Calculated properties

* ordered ScAs<sub>0.5</sub>P<sub>0.5</sub>(100) surface in #227: DFT-r2SCAN γ<sub>surf</sub> 0.8 J m⁻²
* Sc<sub>4</sub>Ni<sub>5</sub>Mg<sub>10</sub>O<sub>21</sub> in #12: DFT-HSE06 computed direct band gap 5.29 eV, ΔE vs. competing phases 50 meV per atom
* FeThGe<sub>2</sub> in #11: DFT-r2SCAN volume 19 Å^3/atom
* Cu3Au-type PtNi<sub>3</sub>(110) surface: DFT-r2SCAN γ<sub>surf</sub> 2.3 J m⁻²
* InBiLi<sub>4</sub>O<sub>6</sub> in #13: DFT-r2SCAN calculated density 5.99 g/cm^3, ΔE vs. competing phases 9 meV per atom, energy of cohesion 4.09 eV per atom
* WNb<sub>2</sub>Si<sub>2</sub> in #127: DFT-r2SCAN mean energy for a set of vacant lattice sites 1.64 eV
* DyIn3O6 in I212121, (101) surface: DFT-r2SCAN γ<sub>surf</sub> 1.3 J m⁻²
* CsGaSe<sub>2</sub>O<sub>8</sub> in #147: G₀W₀@r2SCAN computed E<sub>g</sub> (G0W0) 6.65 eV
* NbGa<sub>24</sub>B<sub>7</sub>N<sub>32</sub> in #1: DFT-HSE06 volume 11 Å^3/atom
* Ti<sub>2</sub>Cu<sub>2</sub>O<sub>5</sub>(111) surface in #2: DFT-r2SCAN γ<sub>surf</sub> 0.5 J m⁻²
* monoclinic ferroelectric tin hexathiohypodiphosphate: r2SCAN+rVV10 formation energy from the elements -0.4 eV per atom
* Al<sub>2</sub>CS in #33, point defect B<sub>C</sub>: the study of a defect (r2SCAN+rVV10, against HSE06's band edges) defect formation energy for a midgap Fermi level, minimized over the allowed atomic chemical potentials 1.76 eV
* Sn<sub>15</sub>MoGe<sub>8</sub>Si<sub>7</sub>As in #1: DFT-r2SCAN computed E<sub>gap</sub> 0.1 eV
* SnMgTlRbO<sub>4</sub> in #161: r2SCAN+U, scaled to measurement E<sub>em</sub>(Mn²⁺) from r²SCAN+U 2.25 eV
* NiCu2Au13 in I4/mmm, (111) surface: RPBE DFT-RPBE COOH adsorption energy -0.13 eV, DFT-RPBE HCOO adsorption energy -0.33 eV, difference in adsorption energies ΔΔE_ads(COOH − HCOO) at the RPBE level 0.20 eV
* NiSrO<sub>2</sub> in #47: r2SCAN+U modulus of rigidity 70 GPa, E 176 GPa
* TaCu3Po3Se in Cm: DFT-r2SCAN formation energy from the elements 0.0 eV per atom
* TlBa<sub>6</sub>Sr<sub>6</sub>O<sub>26</sub> in #2: DFT-r2SCAN net magnetization 0.0 Bohr magnetons per atom
* barium nickel niobate in #164: a learned potential, on slabs that it relaxed and DFT didn't mean surface energy γ of the equilibrium morphology (slabs relaxed by ML force field, not by DFT) 1.23 J m⁻², area fraction of the dominant facet family in the Wulff shape (MLIP-relaxed slabs, no DFT relaxation) 43 %, flatness of the Wulff construction from slabs optimized with a machine-learned interatomic potential and not with DFT 1.17, equilibrium morphology elongation (slabs optimised with an ML potential, not with DFT) 1, Wulff shape sphericity (MLIP-relaxed slabs, no DFT relaxation) 0.95
* diiron trioxide(011) surface in #44: DFT-r2SCAN (remark: may be polar) γ<sub>surf</sub> 1.0 J m⁻²; vs expt.: Fe2O3 (haematite, R-3c): mean surface energy = 1.357 J/m² (surface free energy in vacuo)
* ZrAl2 in Cmmm, (100) surface, slab: large: DFT-r2SCAN energy of hydrogen adsorption with the regularized-restored SCAN (r²SCAN) functional -0.40 eV, energy of nitrogen adsorption with the regularized-restored SCAN (r²SCAN) functional -1.36 eV, r²SCAN adsorption energy difference ΔE_H* − ΔE_N* 0.96 eV
* SnCoW<sub>2</sub> in #129: DFT-r2SCAN formation energy from the elements 0.2 eV per atom
* high-temperature lanthanum orthoborate: DFT-HSE06 computed E<sub>gap</sub> 6.3 eV
* BeZn<sub>2</sub>HgTe<sub>4</sub> in #111: G0W0 with spin-orbit coupling computed E<sub>gap</sub> 1.7 eV
* SnMgLi<sub>2</sub>Se<sub>4</sub> in #31: r2SCAN+rVV10 calculated density 3.87 g/cm^3, ΔE vs. competing phases -8 meV per atom, energy of cohesion 3.50 eV per atom; vs expt.: SnMgLi2Se4 (orthorhombic): density = 3.867 g/cm³ (calculated from X-ray cell)
* Pt<sub>3</sub>NiTa<sub>2</sub> in #47, point defect V<sub>Ni</sub><sup>×</sup>: DFT-r2SCAN total magnetic moment change ΔM upon vacancy formation 0.00 μB
* Th<sub>3</sub>Ga<sub>3</sub>CsTe<sub>3</sub> in #12: r2SCAN+rVV10 volume 33 Å^3/atom
* AlTl<sub>4</sub>Br<sub>3</sub>Cl<sub>4</sub>(0001) surface in #173: r2SCAN+rVV10 γ<sub>surf</sub> 0.2 J m⁻²
* Al<sub>3</sub>Co<sub>2</sub>YSi<sub>2</sub>O<sub>12</sub> in #142: r2SCAN+U volume 10 Å^3/atom
* InTa3S6 in R32: r2SCAN+rVV10 modulus of rigidity 31 GPa, E 73 GPa
* Ru<sub>2</sub>FeTa<sub>4</sub> in #139: DFT-r2SCAN (remark: the magnetic order is undecided) net magnetization 0.2 Bohr magnetons per atom
* Rb5Na2Ag8V5O20 in I-4: r2SCAN+rVV10 electron effective mass for density of states calculations 1.83 m₀, density of states effective mass of holes m<sub>dh</sub> 1.72 m₀, smallest splitting between the lowest and next conduction bands near the conduction band minimum 0.17 eV, electron effective mass in the lightest direction 0.94 m₀, maximum directional electron effective mass 2.01 m₀, abs(E<sub>c</sub>↑ − E<sub>c</sub>↓) 0.00 eV